First-principles data

Task: estimate the hybrid DFT (HSE06) result for Sc<sub>2</sub>LaCs<sub>3</sub>S<sub>6</sub> (space group No. 8).
Answer: shear modulus (Hill average) 23.59 GPa, Young's modulus (Hill average) 60.01 GPa, highest zone-centre vibration of the computed cell 293.0 cm⁻¹, energy of mixing from CsScS2 and CsLaS2 in the R3m structure 20.46 meV/atom, Poisson's ratio (Hill average) 0.272 and longitudinal speed of sound in a polycrystal 4.322 km/s

Q: What does DFT-PBEsol give for In3P2Sb (space group P-4m2)?
A: The shear modulus (Hill average) is 26.18 GPa, the Young's modulus (Hill average) is 68.10 GPa, the elastic constant C11 is 96.73 GPa, the elastic constant C12 is 30.23 GPa, the elastic constant C13 is 44.98 GPa and the elastic constant C33 is 78.91 GPa.

Q: What does MACE-MPA-0 (machine-learned potential) give for GaZrHf (space group No. 129)?
A: The shear modulus (Hill average) is 32.17 GPa, the Young's modulus (Hill average) is 86.03 GPa, the elastic constant C11 is 110.2 GPa, the elastic constant C12 is 93.75 GPa, the elastic constant C13 is 55.47 GPa and the elastic constant C33 is 164.0 GPa.

Task: estimate the PET-OMAD-S (machine-learned potential) result for In<sub>2</sub>Sc<sub>2</sub>LaN<sub>5</sub> (space group No. 12).
Answer: shear modulus (Hill average) 74.09 GPa, Young's modulus (Hill average) 190.2 GPa, Poisson's ratio (Hill average) 0.284, longitudinal speed of sound in a polycrystal 6.032 km/s, transverse speed of sound in a polycrystal 3.316 km/s and elastic Debye temperature 467.7 K

Task: estimate the DFT-PBEsol result for ScIn<sub>5</sub>N<sub>6</sub> (space group No. 157).
Answer: shear modulus (Hill average) 50.43 GPa, Young's modulus (Hill average) 134.9 GPa, elastic constant C11 212.3 GPa, elastic constant C12 111.7 GPa and elastic constant C13 97.15 GPa

Task: estimate the PET-OMat-S (machine-learned potential) result for Co3Ag2Ni (space group C2/m).
Answer: shear modulus (Hill average) 54.94 GPa, Young's modulus (Hill average) 146.0 GPa, Poisson's ratio (Hill average) 0.329, longitudinal speed of sound in a polycrystal 4.772 km/s, transverse speed of sound in a polycrystal 2.409 km/s and elastic Debye temperature 340.3 K

Task: estimate the PET-OMAD-S (machine-learned potential) result for VNa<sub>3</sub>S<sub>2</sub>Se<sub>2</sub> (space group No. 42).
Answer: shear modulus (Hill average) 7.61 GPa, Young's modulus (Hill average) 20.65 GPa, Poisson's ratio (Hill average) 0.356, longitudinal speed of sound in a polycrystal 3.301 km/s, transverse speed of sound in a polycrystal 1.559 km/s and elastic Debye temperature 184.6 K

Q: What does DFT-PBEsol give for AlZn<sub>2</sub>AgO<sub>4</sub> (space group No. 121)?
A: The shear modulus (Hill average) is 28.48 GPa, the Young's modulus (Hill average) is 79.95 GPa, the elastic constant C11 is 174.6 GPa, the elastic constant C12 is 138.6 GPa and the elastic constant C13 is 123.1 GPa.

Task: estimate the MACE-MPA-0 (machine-learned potential) result for VTi<sub>2</sub>Ge<sub>2</sub>Si<sub>4</sub> (space group No. 21).
Answer: shear modulus (Hill average) 112.1 GPa, Young's modulus (Hill average) 271.6 GPa, Poisson's ratio (Hill average) 0.212, longitudinal speed of sound in a polycrystal 7.641 km/s, transverse speed of sound in a polycrystal 4.622 km/s and elastic Debye temperature 627.9 K

Q: What does MACE-MPA-0 (machine-learned potential) give for ordered TaW<sub>0.5</sub>Mo<sub>0.5</sub>N<sub>2</sub> (space group No. 25)?
A: The shear modulus (Hill average) is 160.7 GPa, the Young's modulus (Hill average) is 428.7 GPa, the Poisson's ratio (Hill average) is 0.334, the longitudinal speed of sound in a polycrystal is 6.797 km/s, the transverse speed of sound in a polycrystal is 3.394 km/s and the elastic Debye temperature is 519.7 K.

Task: estimate the PET-MAD-S 1.6 (machine-learned potential) result for BiIn<sub>4</sub>CaSb (space group No. 8) (remark: doubtful: it relaxed to a cell whose proportions differ from the given one's by over 8%).
Answer: shear modulus (Hill average) 11.15 GPa, Young's modulus (Hill average) 30.13 GPa, highest zone-centre vibration of the computed cell 181.9 cm⁻¹, energy of mixing from CaIn4Bi2 and CaIn4Sb2 in the C2/m structure -1.093 meV/atom, Poisson's ratio (Hill average) 0.351 and longitudinal speed of sound in a polycrystal 2.641 km/s

Task: estimate the MACE-MPA-0+D3(BJ) (machine-learned potential) result for Y4Al3GaO12 (space group P-1).
Answer: shear modulus (Hill average) 108.2 GPa, Young's modulus (Hill average) 273.4 GPa, highest zone-centre vibration of the computed cell 713.8 cm⁻¹, energy of mixing from YGaO3 and YAlO3 in the Pnma structure 5.828 meV/atom, Poisson's ratio (Hill average) 0.264 and longitudinal speed of sound in a polycrystal 7.821 km/s